First-principles data

Q: What does GGA-PBEsol give for the band of the symmetric Si-O stretch of OH bonded to Si (2 modes per cell) at the reacting site before the step O-H* + HfCl4 → O-HfCl3* + HCl on α-quartz SiO2(0001) (9.7 geminal silanols nm⁻²) (cell area 1.4 nm²)?
A: The mean length of the stretching bonds is 1.644 Å.